## short-circuited capacitor of tetragonal P4mm PbZr0.5Ti0.5O3(001) with TiC(001) electrodes, 16 cation planes thick, ending in (Zr,Ti)O2 below and PbO above, ordered alloy, rock-salt TiC strained to fit the film, abrupt single-domain model, at the top electrode
PBEsol with a finer k-mesh on r2SCAN+rVV10 geometries results
remark: the same calculation in r2SCAN+rVV10 missed its lab check; the electrode is strained by up to 7.7%; carriers spilled into the film in r2SCAN+rVV10, so barriers and fields reflect a pinned band edge, not the interface; includes any change in the interface's bonding
n-type SBH difference between polarization states (away from minus toward the electrode): 1.47 eV

## short-circuited ZrB2(0001)/Zn0.67Mg0.33O(0001)/ZrB2(0001) capacitor with a wurtzite film and Zr-terminated electrodes, film 8 cation planes thick, ordered alloy with zigzag chains of the rarer cation, AlB2-type ZrB2 electrodes strained to fit it, single polarization domain
LDA on r2SCAN+rVV10 geometries results
remark: the same calculation in r2SCAN+rVV10 missed its lab check; an interface reacted; sensitive to the k-mesh; carriers spilled into the film in r2SCAN+rVV10, so barriers and fields reflect a pinned band edge, not the interface; includes any change in the interface's bonding
n-type SBH difference between polarization states (away from minus toward the electrode): -0.71 eV

## short-circuited Ir/PbZr0.5Ti0.5O3/Ir heterostructure (tetragonal P4mm film, all layers (001)-oriented), 17 cation planes thick, ending in PbO, ordered alloy, fcc Ir strained to fit the film, abrupt single-domain model
r2SCAN+rVV10 results
remark: this method missed its lab check; includes any change in the interface's bonding
n-type SBH difference between polarization states (away from minus toward the electrode): -0.11 eV
effective screening length of the electrodes: -0.006 Å

## short-circuited TiN(111)/HfO2(001)/TiN(111) capacitor with a polar Pca2_1 film and Ti-terminated electrodes, 8 cation planes thick, rock-salt TiN strained to fit the film, abrupt single-domain model, polarization counted from cubic fluorite, with 1/2 O removed for each outermost cation at its top interface, at the bottom electrode
RPBE on r2SCAN+rVV10 geometries results
remark: the same calculation in r2SCAN+rVV10 missed its lab check; electrons in the film probably pin an interface's barrier; includes any change in the interface's bonding
n-type SBH difference between polarization states (away from minus toward the electrode): -0.26 eV